Computed values

1. NiBi in Cmcm, (100) slab, 7.4 Å film: r2SCAN vacuum work function 4.22 eV